Computed values

With r²SCAN, we obtain for the (110) face of Co₂ZnGe [No. 123] (8.0 Å film) a density of states within about 0.2 eV of the Fermi energy of 0.761 states/eV per atom. Calculations on LaRh₂Zn₅ [No. 71] with r²SCAN yield a density of states within about 0.2 eV of the Fermi energy of 0.420 states/eV per atom. With HSE, we obtain for Ni₄Cu₃Al [No. 139] a density of states within about 0.2 eV of the Fermi energy of 0.350 states/eV per atom. Calculations on the (101) face of Mg₂Sc₂Ir₄B [No. 139] (4.7 Å film) with optB88-vdW yield a density of states within about 0.2 eV of the Fermi energy of 0.570 states/eV per atom. Calculations on La₃In₂Ga [No. 164] with r²SCAN yield a density of states within about 0.2 eV of the Fermi energy of 0.458 states/eV per atom. With r2SCAN+rVV10, we obtain for the (100) surface of SrRu2GeAs [I4mm] (8.5 Å film) a density of states within about 0.2 eV of the Fermi energy of 0.713 states/eV per atom. Calculations on the (110) face of Heusler Rh₂CuSn [No. 225] (8.7 Å film) with r2SCAN+SOC yield a density of states within about 0.2 eV of the Fermi energy of 0.685 states/eV per atom. Calculations on the (110) face of Pt₄Ag [No. 12] (7.8 Å film) with GGA-PBEsol yield a density of states within about 0.2 eV of the Fermi energy of 1.568 states/eV per atom. With r2SCAN+SOC, we obtain for the (110) face of Mg₅La₄Y [No. 123] (11.0 Å film) (remark: doubtful) a density of states within about 0.2 eV of the Fermi energy of 1.133 states/eV per atom. With GGA-PBEsol, we obtain for a thin film exposing the (101) face of Fe₂Co₂Pd (about 11 Å thick (on the ordered crystal's own axes)) a density of states within about 0.2 eV of the Fermi energy of 0.858 states/eV per atom, a spin polarization near EF of -50.62 % and a max. atomic spin moment ms of 2.991 Bohr magnetons. Calculations on the (100) face of BaMg₂Sn₂ [No. 129] (9.7 Å film) with GGA-PBEsol yield a density of states within about 0.2 eV of the Fermi energy of 0.297 states/eV per atom. With GGA-PBEsol, we obtain for the (101̄0) face of Ti₃IrCo₂ [No. 164] (11.0 Å film) a density of states within about 0.2 eV of the Fermi energy of 0.844 states/eV per atom, a spin polarization near EF of 16.09 % and a max. atomic spin moment ms of 1.056 Bohr magnetons. With r2SCAN+rVV10+SOC, we obtain for the (001) surface of HfCoSi [Pnma] (14.0 Å film) a density of states within about 0.2 eV of the Fermi energy of 0.777 states/eV per atom. Calculations on the (110) face of Ta₃Mn [No. 123] (8.8 Å film) with HSE yield a density of states within about 0.2 eV of the Fermi energy of 0.715 states/eV per atom. Calculations on the (100) face of Sr₂Pd₂Ag [No. 127] (11.1 Å film) with GGA-PBEsol yield a density of states within about 0.2 eV of the Fermi energy of 0.364 states/eV per atom. Calculations on the (101̄0) face of Ca₃Mg₃In₂Ga [No. 189] (13.7 Å film) with HSE (remark: doubtful) yield a density of states within about 0.2 eV of the Fermi energy of 0.449 states/eV per atom.